First-principles data

| formula | symmetry | system | theory | result |
|---|---|---|---|---|
| rhombohedral InBSb2 | #160 | - | PBE | ρ_calc 5.736 g/cm3; mean nearest-neighbour distance 2.452 Å; unit-cell edge length a 4.149 Å; c-axis length 21.51 Å; average B-site bond length (4 nearest neighbors) 2.437 Å |
| monoclinic gold chromium oxide (AuCrO2) | #12 | - | LDA | ρ_calc 10.48 g/cm3; mean nearest-neighbour distance 1.982 Å; unit-cell edge length a 4.898 Å; b 2.937 Å; c-axis length 6.372 Å; angle between the a and c axes of the conventional cell 103.8 ° |
| orthorhombic RbYOSe | #25 | - | PBEsol | ρ_calc 3.789 g/cm3; mean nearest-neighbour distance 2.464 Å; unit-cell edge length a 3.766 Å; b 4.619 Å; c-axis length 6.786 Å; average Se-site bond length (2 nearest neighbors) 2.717 Å |
| rhombohedral copper indium tin oxide (CuInSn2O6) | #146 | - | PBE | ρ_calc 6.558 g/cm3; mean nearest-neighbour distance 2.065 Å; unit-cell edge length a 5.472 Å; c-axis length 14.99 Å; average In-site bond length (6 nearest neighbors) 2.246 Å |
| GaInN2 | P4/mmm | - | PBE | ρ_calc 7.637 g/cm3; mean nearest-neighbour distance 2.258 Å; unit-cell edge length a 3.199 Å; c-axis length 4.515 Å; average In-site bond length (6 nearest neighbors) 2.261 Å |
| orthorhombic cesium sodium chloride (CsNaCl2) | #63 | - | PBEsol | ρ_calc 3.145 g/cm3; mean nearest-neighbour distance 2.902 Å; unit-cell edge length a 4.280 Å; b 20.06 Å; c-axis length 5.578 Å; average Na-site bond length (5 nearest neighbors) 2.745 Å |
| monoclinic SiGe5 | #4 | - | PBEsol | ρ_calc 5.432 g/cm3; mean nearest-neighbour distance 2.446 Å; unit-cell edge length a 5.877 Å; b 5.869 Å; c-axis length 6.935 Å; angle between the a and c axes of the conventional cell 90.19 ° |
| tetragonal TiNbCoAl5 intermetallic | #123 | - | PBE | ρ_calc 4.564 g/cm3; mean nearest-neighbour distance 2.681 Å; unit-cell edge length a 3.792 Å; c-axis length 8.468 Å; average Nb-site bond length (12 nearest neighbors) 2.839 Å |
| orthorhombic tin titanium oxide (SnTiO3) | #38 | - | r2SCAN | ρ_calc 5.614 g/cm3; mean nearest-neighbour distance 1.923 Å; unit-cell edge length a 3.836 Å; b 5.648 Å; c-axis length 5.859 Å |
| cubic Fe7Co intermetallic | #229 | +1% isotropic strain within the (001) plane | r2SCAN | ρ_calc 8.036 g/cm3; mean nearest-neighbour distance 2.472 Å; shortest center-to-vertex distance in the Fe coordination polyhedron 2.472 Å; distance from iron to the furthest atom in its first coordination sphere 2.472 Å; strain perpendicular to the (001) plane -1.448 % |
| Mg4SSe3 | P3m1 | - | r2SCAN | ρ_calc 3.011 g/cm3; mean nearest-neighbour distance 2.520 Å; unit-cell edge length a 4.166 Å; c-axis length 13.44 Å; average Mg-site bond length (4 nearest neighbors) 2.542 Å |
| orthorhombic indium gallium aluminum phosphide (InGaAlP3) | #25 | - | PBEsol | ρ_calc 3.851 g/cm3; mean nearest-neighbour distance 2.399 Å; unit-cell edge length a 3.948 Å; b 3.952 Å; c-axis length 16.83 Å; average P-site bond length (4 nearest neighbors) 2.424 Å |